| Crystal | Case | Method | Remark | Energy of the transition state relative to the neutral site alone and H2 in the gas [eV] |
|---|---|---|---|---|
| oxygen vacancy near the HfO2/Si(001) interface | 1.1 Å into the amorphous HfO2 from interface 1, the upper (001) face of Si against HfO2, total charge 0, reaction: the O vacancy + H2 → 2 H on its cations | HISS | one path at one site in one model; the bonds that change differ from those named; an end point may not be fully relaxed; more than one step, with one saddle converged; not checked against measurements | 1.11 |